Calculated properties

Ag₁₁Cr₆O₂₄ in C2/m / r²SCAN+U (remark: the magnetic order is undecided) / net magnetic moment μ 0.02 μB per atom